The reaction O-TaCl4* + H2O → O-TaCl3(OH)* + HCl (co-reactant's ligand exchange; following O-H* + TaCl5 → O-TaCl4* + HCl; the grafted Ta is bonded to one O and one OH of the surface) on amorphous InGaZnO<sub>4</sub> with 6.9×10¹⁴ OH/cm² (surface cell area 1.16 nm²) was studied in transition-state theory on HSE06-D3(BJ)//r2SCAN+rVV10 (remark: r2SCAN+rVV10 missed its lab check on barriers; a higher saddle may lie on the way; one patch of a glass that a learned potential made), where its log10 of the rate of crossing the barrier in s⁻¹ (from the gas at 1 Torr, per free site, 200 °C) equals -0.1, its log10 of the rate of crossing the barrier in s⁻¹ (from the gas at 1 Torr, per free site, 300 °C) equals 0.4 and its log10 of the rate of crossing the barrier in s⁻¹ (from the gas at 1 Torr, per free site, 400 °C) equals 0.7.
The reaction Si2H6(g) → Si2H5* + H* (dissociative adsorption) at two neighbouring rebonded atoms at a step's foot (bare Si and bare Si) on otherwise hydrogen-covered silicon (001)-(2×1) surface with SB steps in the rebonded configuration (surface cell area 4.73 nm²) was studied in transition-state theory on RPBE//r2SCAN+rVV10 (remark: r2SCAN+rVV10 missed its lab check on barriers), where its log10 of the rate of crossing the barrier in s⁻¹ (from the gas at 1 Torr, per free site, 400 °C) equals 0.3, its log10 of the rate of crossing the barrier in s⁻¹ (from the gas at 1 Torr, per free site, 600 °C) equals 0.8, its log10 of the rate of crossing the barrier in s⁻¹ (from the gas at 1 Torr, per free site, 800 °C) equals 1.2 and its log10 of the rate of crossing the barrier in s⁻¹ (from the gas at 1 Torr, per free site, 1000 °C) equals 1.5.
The reaction Si3H8(g) → Si2H5* + SiH3* (dissociative adsorption; the two halves go to facing atoms of two dimer rows) at whichever two nearby dimer atoms give the lowest path (bare Ge and bare Ge) on 2×1 reconstruction of the clean Ge(001) surface (surface cell area 2.56 nm²) was studied in transition-state theory on RPBE//r2SCAN+rVV10 (remark: r2SCAN+rVV10 missed its lab check on barriers), where its log10 of the rate of crossing the barrier in s⁻¹ (from the gas at 1 Torr, per free site, 300 °C) equals -8.8, its log10 of the rate of crossing the barrier in s⁻¹ (from the gas at 1 Torr, per free site, 400 °C) equals -7.5 and its log10 of the rate of crossing the barrier in s⁻¹ (from the gas at 1 Torr, per free site, 500 °C) equals -6.5.
The etch step (*N)2(*NH)GeF + HF(g) → (*N)2GeF2···*NH2 (HF adding across the Ge-N back bond (to *NH); Ge in place of the reacting Si atom) on (0001) surface of β-Si<sub>3</sub>N<sub>4</sub> terminated by NH<sub>2</sub> (6.0 nm⁻²) and NH (6.0 nm⁻²) (1.50 nm² supercell) was studied in transition-state theory on HSE06-D3(BJ)//r2SCAN+rVV10 with a ωB97M-V cluster correction (remark: r2SCAN+rVV10 missed its lab check on barriers; a higher saddle may lie on the way), where its log10 of the rate of crossing the barrier in s⁻¹ (from the gas at 1 Torr, per free site, 250 °C) equals -2.5, its log10 of the rate of crossing the barrier in s⁻¹ (from the gas at 1 Torr, per free site, 600 °C) equals -0.6, its log10 of the rate constant of crossing the barrier in s⁻¹ (from the adsorbed state, 25 °C) equals -7.6, its log10 of the rate constant of crossing the barrier in s⁻¹ (from the adsorbed state, 250 °C) equals 1.0 and its log10 of the rate constant of crossing the barrier in s⁻¹ (from the adsorbed state, 600 °C) equals 5.6.
The etch step (*O)3SiBr + HCl(g) → (*O)2SiBrCl + *OH (HCl breaking the Si-O back bond) on α-cristobalite SiO2(101) with 4.9 single silanols per nm² (1.63 nm² cell) was studied in transition-state theory on r2SCAN+rVV10 (remark: this method missed its lab check on barriers), where its log10 of the rate of crossing the barrier in s⁻¹ (from the gas at 1 Torr, per free site, 25 °C) equals -23.1, its log10 of the rate of crossing the barrier in s⁻¹ (from the gas at 1 Torr, per free site, 250 °C) equals -12.4, its log10 of the rate of crossing the barrier in s⁻¹ (from the gas at 1 Torr, per free site, 600 °C) equals -6.6, its log10 of the rate constant of crossing the barrier in s⁻¹ (from the adsorbed state, 25 °C) equals -18.4, its log10 of the rate constant of crossing the barrier in s⁻¹ (from the adsorbed state, 250 °C) equals -5.5 and its log10 of the rate constant of crossing the barrier in s⁻¹ (from the adsorbed state, 600 °C) equals 1.4.
The reaction PH3(g) + H* → PH2* + H2(g) (exchange with a surface group; the two bonds swap partners) at a surface Si atom on H-covered Si0.75Ge0.25(001)-2×1, strained to the lattice of Si (−1.0%) (2.36 nm² cell) was studied in transition-state theory on HSE06-D3(BJ)//r2SCAN+rVV10 (remark: not checked against measurements; one random arrangement of the alloy), where its log10 of the rate of crossing the barrier in s⁻¹ (from the gas at 1 Torr, per free site, 400 °C) equals -10.7, its log10 of the rate of crossing the barrier in s⁻¹ (from the gas at 1 Torr, per free site, 600 °C) equals -7.5, its log10 of the rate of crossing the barrier in s⁻¹ (from the gas at 1 Torr, per free site, 800 °C) equals -5.5, its log10 of the rate of crossing the barrier in s⁻¹ (from the gas at 1 Torr, per free site, 1000 °C) equals -4.0, its log10 of the rate constant of crossing the barrier in s⁻¹ (from the adsorbed state, 400 °C) equals -3.3 and its log10 of the rate constant of crossing the barrier in s⁻¹ (from the adsorbed state, 600 °C) equals 0.2.
Within transition-state theory on RPBE//r2SCAN+rVV10, the reaction SiH4(g) → SiH3* + H* (dissociative adsorption; SiH3 goes to the P atom and H to the Ge atom) at the two atoms of one dimer (bare Ge and bare P) on 2×1 reconstruction of the clean Ge(001) surface (surface cell area 2.56 nm²) (remark: r2SCAN+rVV10 missed its lab check on barriers) is found to have a log10 of the rate of crossing the barrier in s⁻¹ (from the gas at 1 Torr, per free site, 300 °C) of -2.5, a log10 of the rate of crossing the barrier in s⁻¹ (from the gas at 1 Torr, per free site, 400 °C) of -1.7 and a log10 of the rate of crossing the barrier in s⁻¹ (from the gas at 1 Torr, per free site, 500 °C) of -1.1.
The reaction SiH3CH3(g) → SiH2CH3* + H* (dissociative adsorption) at the two atoms of one dimer (bare Si and bare Si) on clean silicon (001) 2×1 surface with one antimony atom in the nearest like top-layer site not bonded to the site (surface cell area 2.36 nm²) was studied in transition-state theory on r2SCAN+rVV10 (remark: this method missed its lab check on barriers), where its log10 of the rate of crossing the barrier in s⁻¹ (from the gas at 1 Torr, per free site, 400 °C) equals 3.2, its log10 of the rate of crossing the barrier in s⁻¹ (from the gas at 1 Torr, per free site, 600 °C) equals 2.9, its log10 of the rate of crossing the barrier in s⁻¹ (from the gas at 1 Torr, per free site, 800 °C) equals 2.7, its log10 of the rate of crossing the barrier in s⁻¹ (from the gas at 1 Torr, per free site, 1000 °C) equals 2.6, its log10 of the rate constant of crossing the barrier in s⁻¹ (from the adsorbed state, 400 °C) equals 10.1 and its log10 of the rate constant of crossing the barrier in s⁻¹ (from the adsorbed state, 600 °C) equals 10.5.
Within transition-state theory on HSE06-D3(BJ)//r2SCAN+rVV10, the etch step (*C)3SiH + NF2(g) → (*C)3Si• + NHF2(g) (NF2• taking H) on 4H-SiC(0001) with a monolayer of H (one on each outermost Si atom) (0.98 nm² supercell) (remark: this method missed its lab check on barriers; on the hexagonally stacked one of this polytype's two terraces; semilocal DFT tends to lower or remove radicals' barriers; the products lie above the transition state) is found to have a log10 of the rate of crossing the barrier in s⁻¹ (from the gas at 1 Torr, per free site, 25 °C) of -9.2, a log10 of the rate of crossing the barrier in s⁻¹ (from the gas at 1 Torr, per free site, 250 °C) of -4.1, a log10 of the rate of crossing the barrier in s⁻¹ (from the gas at 1 Torr, per free site, 600 °C) of -1.2 and a log10 of the rate constant of crossing the barrier in s⁻¹ (from the adsorbed state, 25 °C) of -0.6.
Within transition-state theory on RPBE//r2SCAN+rVV10, the reaction C2H4(g) → C2H4* (addition to dangling bonds; one C atom bonds to each site) at the two atoms of one dimer (bare Ge and bare Ge) on clean Si(001)-2×1 (2.36 nm² cell) (remark: r2SCAN+rVV10 missed its lab check on barriers) is found to have a log10 of the rate of crossing the barrier in s⁻¹ (from the gas at 1 Torr, per free site, 400 °C) of 0.2, a log10 of the rate of crossing the barrier in s⁻¹ (from the gas at 1 Torr, per free site, 600 °C) of 0.6, a log10 of the rate of crossing the barrier in s⁻¹ (from the gas at 1 Torr, per free site, 800 °C) of 0.9 and a log10 of the rate of crossing the barrier in s⁻¹ (from the gas at 1 Torr, per free site, 1000 °C) of 1.1.
Within transition-state theory on RPBE//r2SCAN+rVV10, the etch step HCl(g) → Cl (on 3 Cu) + H (on 3 Cu) (HCl breaking its H-Cl bond) on bare Cu(111) (0.88 nm² cell) (remark: not checked against measurements) is found to have a log10 of the rate of crossing the barrier in s⁻¹ (from the gas at 1 Torr, per free site, 25 °C) of -4.0, a log10 of the rate of crossing the barrier in s⁻¹ (from the gas at 1 Torr, per free site, 250 °C) of -0.7 and a log10 of the rate of crossing the barrier in s⁻¹ (from the gas at 1 Torr, per free site, 600 °C) of 1.2.
Within transition-state theory on ωB97M-V//r2SCAN+rVV10, the etch step *Hf + *OH + HCl(g) → *Hf-Cl + H2O(g) (HCl turning OH into H2O; once the site has reacted with 1 HCl) on bare amorphous HfO2 (1.19 nm² cell) (remark: not checked against measurements; a barrierless path may exist; one patch of a glass that a learned potential made; the products lie above the transition state) is found to have a log10 of the rate of crossing the barrier in s⁻¹ (from the gas at 1 Torr, per free site, 25 °C) of 0.1, a log10 of the rate of crossing the barrier in s⁻¹ (from the gas at 1 Torr, per free site, 250 °C) of 1.2, a log10 of the rate of crossing the barrier in s⁻¹ (from the gas at 1 Torr, per free site, 600 °C) of 1.8, a log10 of the rate constant of crossing the barrier in s⁻¹ (from the adsorbed state, 25 °C) of 1.8, a log10 of the rate constant of crossing the barrier in s⁻¹ (from the adsorbed state, 250 °C) of 6.1 and a log10 of the rate constant of crossing the barrier in s⁻¹ (from the adsorbed state, 600 °C) of 8.3.
The etch step HBr(g) → Br (on 3 Ag) + H (on 3 Ag) (HBr breaking its H-Br bond) on bare Ag(111) surface (surface unit cell of 1.15 nm²) was studied in transition-state theory on rev-vdW-DF2//r2SCAN+rVV10 (remark: not checked against measurements), where its log10 of the rate of crossing the barrier in s⁻¹ (from the gas at 1 Torr, per free site, 25 °C) equals 4.6, its log10 of the rate of crossing the barrier in s⁻¹ (from the gas at 1 Torr, per free site, 250 °C) equals 4.2, its log10 of the rate of crossing the barrier in s⁻¹ (from the gas at 1 Torr, per free site, 600 °C) equals 4.2, its log10 of the rate constant of crossing the barrier in s⁻¹ (from the adsorbed state, 25 °C) equals 9.7, its log10 of the rate constant of crossing the barrier in s⁻¹ (from the adsorbed state, 250 °C) equals 10.8 and its log10 of the rate constant of crossing the barrier in s⁻¹ (from the adsorbed state, 600 °C) equals 11.4.
Within transition-state theory on RPBE//r2SCAN+rVV10, the reaction SiH4(g) → SiH3* + H* (dissociative adsorption; SiH3 goes to the As atom and H to the Si atom) at the two atoms of one dimer (bare Si and bare As) on 2×1 reconstruction of the clean Si(001) surface (surface cell area 2.36 nm²) (remark: r2SCAN+rVV10 missed its lab check on barriers) is found to have a log10 of the rate of crossing the barrier in s⁻¹ (from the gas at 1 Torr, per free site, 400 °C) of -2.6, a log10 of the rate of crossing the barrier in s⁻¹ (from the gas at 1 Torr, per free site, 600 °C) of -1.2, a log10 of the rate of crossing the barrier in s⁻¹ (from the gas at 1 Torr, per free site, 800 °C) of -0.3 and a log10 of the rate of crossing the barrier in s⁻¹ (from the gas at 1 Torr, per free site, 1000 °C) of 0.3.
Within transition-state theory on HSE06-D3(BJ)//r2SCAN+rVV10, the reaction SiH4(g) → SiH3* + H* (dissociative adsorption) at the two atoms of one dimer (bare As and bare As) on clean GaAs(001)-β2(2×4) (top-layer dimer, 2.55 nm² cell) (remark: r2SCAN+rVV10 missed its lab check on barriers; a lower path may exist) is found to have a log10 of the rate of crossing the barrier in s⁻¹ (from the gas at 1 Torr, per free site, 400 °C) of -9.0, a log10 of the rate of crossing the barrier in s⁻¹ (from the gas at 1 Torr, per free site, 550 °C) of -6.7, a log10 of the rate of crossing the barrier in s⁻¹ (from the gas at 1 Torr, per free site, 700 °C) of -5.1, a log10 of the rate constant of crossing the barrier in s⁻¹ (from the adsorbed state, 400 °C) of -3.1, a log10 of the rate constant of crossing the barrier in s⁻¹ (from the adsorbed state, 550 °C) of -0.3 and a log10 of the rate constant of crossing the barrier in s⁻¹ (from the adsorbed state, 700 °C) of 1.7.
The reaction C3H8(g) → CH(CH3)2* + H* (dissociative adsorption; CH(CH3)2 goes to the Ga rest atom and H to the Ga adatom) at an adatom and the nearest rest atom (bare Ga and bare Ga) on clean (2×2)-reconstructed GaN(0001) with gallium adatoms (surface cell area 1.05 nm²) was studied in transition-state theory on r2SCAN+rVV10 (remark: this method missed its lab check on barriers), where its log10 of the rate of crossing the barrier in s⁻¹ (from the gas at 1 Torr, per free site, 700 °C) equals -3.4, its log10 of the rate of crossing the barrier in s⁻¹ (from the gas at 1 Torr, per free site, 900 °C) equals -2.4, its log10 of the rate of crossing the barrier in s⁻¹ (from the gas at 1 Torr, per free site, 1100 °C) equals -1.6, its log10 of the rate constant of crossing the barrier in s⁻¹ (from the adsorbed state, 700 °C) equals 5.5 and its log10 of the rate constant of crossing the barrier in s⁻¹ (from the adsorbed state, 900 °C) equals 6.7.